Computed values

| compound | symmetry | system | method | result |
|---|---|---|---|---|
| MgSc₃Zr₂N₆ | #12 | spin-orbit: if heavy | r2SCAN | phonon-limited resistivity at 300 K along the best direction in r2SCAN, with any correction for spin-orbit coupling 15.36 μΩ cm; ratio of the highest to the lowest resistivity by direction in r2SCAN, with any correction for spin-orbit coupling 1.12; phonon-limited resistivity at 77 K by Ziman's formula in r2SCAN, with any correction for spin-orbit coupling 0.62 μΩ cm; rise of the phonon-limited resistivity with temperature at 300 K 0.517 % per K; Drude lifetime of the electrons at 300 K in r2SCAN, with any correction for spin-orbit coupling 17.8 fs; plasma energy in r2SCAN, with any correction for spin-orbit coupling 4.08 eV |
| Ru₄AlGe₃ | #123 | - | r2SCAN | phonon-limited resistivity at 300 K along the best direction in r2SCAN, with any correction for spin-orbit coupling 7.30 μΩ cm |
| CaAg₂Si₂ | #51 | - | r2SCAN | phonon-limited resistivity at 300 K along the best direction in r2SCAN, with any correction for spin-orbit coupling 15.15 μΩ cm |
| Ni3Ge4 | C2/m | - | r2SCAN | phonon-limited resistivity at 300 K along the best direction in r2SCAN, with any correction for spin-orbit coupling 15.98 μΩ cm |
| YScTi₂B₈ | #191 | spin-orbit: if heavy | r2SCAN | phonon-limited resistivity at 300 K along the best direction in r2SCAN, with any correction for spin-orbit coupling 7.40 μΩ cm; ratio of the highest to the lowest resistivity by direction in r2SCAN, with any correction for spin-orbit coupling 1.67; phonon-limited resistivity at 77 K by Ziman's formula 0.32 μΩ cm; rise of the phonon-limited resistivity with temperature at 300 K in r2SCAN, with any correction for spin-orbit coupling 0.532 % per K; Drude lifetime of the electrons at 300 K in r2SCAN, with any correction for spin-orbit coupling 22.5 fs; plasma energy in r2SCAN, with any correction for spin-orbit coupling 5.04 eV |
| BaCu2 | P6/mmm | spin-orbit: if heavy | r2SCAN | phonon-limited resistivity at 300 K along the best direction in r2SCAN, with any correction for spin-orbit coupling 15.07 μΩ cm; ratio of the highest to the lowest resistivity by direction in r2SCAN, with any correction for spin-orbit coupling 1.37; phonon-limited resistivity at 77 K by Ziman's formula in r2SCAN, with any correction for spin-orbit coupling 3.38 μΩ cm; rise of the phonon-limited resistivity with temperature at 300 K in r2SCAN, with any correction for spin-orbit coupling 0.345 % per K; Drude lifetime of the electrons at 300 K in r2SCAN, with any correction for spin-orbit coupling 17.3 fs; plasma energy in r2SCAN 4.13 eV |
| Zr₄AlN₂ | #63 | - | r2SCAN | phonon-limited resistivity at 300 K along the best direction in r2SCAN, with any correction for spin-orbit coupling 21.99 μΩ cm |
| ordered ZrAs₀.₅P₀.₅ | #194 | spin-orbit: if heavy | r2SCAN | phonon-limited resistivity at 300 K along the best direction in r2SCAN, with any correction for spin-orbit coupling 23.04 μΩ cm; ratio of the highest to the lowest resistivity by direction in r2SCAN, with any correction for spin-orbit coupling 1.56; phonon-limited resistivity at 77 K by Ziman's formula 3.34 μΩ cm; rise of the phonon-limited resistivity with temperature at 300 K in r2SCAN, with any correction for spin-orbit coupling 0.379 % per K; Drude lifetime of the electrons at 300 K in r2SCAN, with any correction for spin-orbit coupling 20.9 fs; plasma energy in r2SCAN, with any correction for spin-orbit coupling 2.99 eV |
| B8 AlAs | - | - | r2SCAN | phonon-limited resistivity at 300 K along the best direction in r2SCAN, with any correction for spin-orbit coupling 29.29 μΩ cm |
| NbN | #189 | spin-orbit: if heavy | r2SCAN | phonon-limited resistivity at 300 K along the best direction in r2SCAN, with any correction for spin-orbit coupling 13.53 μΩ cm; ratio of the highest to the lowest resistivity by direction in r2SCAN, with any correction for spin-orbit coupling 1.14; phonon-limited resistivity at 77 K by Ziman's formula in r2SCAN, with any correction for spin-orbit coupling 0.93 μΩ cm; rise of the phonon-limited resistivity with temperature at 300 K in r2SCAN, with any correction for spin-orbit coupling 0.462 % per K; Drude lifetime of the electrons at 300 K in r2SCAN, with any correction for spin-orbit coupling 37.2 fs; plasma energy in r2SCAN, with any correction for spin-orbit coupling 3.05 eV |
| Sc2AsSe | P63/mmc | spin-orbit: if heavy | r2SCAN | phonon-limited resistivity at 300 K along the best direction in r2SCAN, with any correction for spin-orbit coupling 19.99 μΩ cm; ratio of the highest to the lowest resistivity by direction in r2SCAN, with any correction for spin-orbit coupling 3.84; phonon-limited resistivity at 77 K by Ziman's formula in r2SCAN, with any correction for spin-orbit coupling 2.99 μΩ cm; rise of the phonon-limited resistivity with temperature at 300 K in r2SCAN, with any correction for spin-orbit coupling 0.381 % per K; Drude lifetime of the electrons at 300 K in r2SCAN, with any correction for spin-orbit coupling 14.1 fs; plasma energy in r2SCAN, with any correction for spin-orbit coupling 3.61 eV |
| CoCuAl3 | C2/m | spin-orbit: if heavy | r2SCAN | phonon-limited resistivity at 300 K along the best direction in r2SCAN, with any correction for spin-orbit coupling 5.43 μΩ cm; ratio of the highest to the lowest resistivity by direction in r2SCAN, with any correction for spin-orbit coupling 1.80; phonon-limited resistivity at 77 K by Ziman's formula in r2SCAN, with any correction for spin-orbit coupling 0.64 μΩ cm; rise of the phonon-limited resistivity with temperature at 300 K in r2SCAN, with any correction for spin-orbit coupling 0.407 % per K; Drude lifetime of the electrons at 300 K in r2SCAN, with any correction for spin-orbit coupling 32.8 fs; plasma energy in r2SCAN 4.47 eV |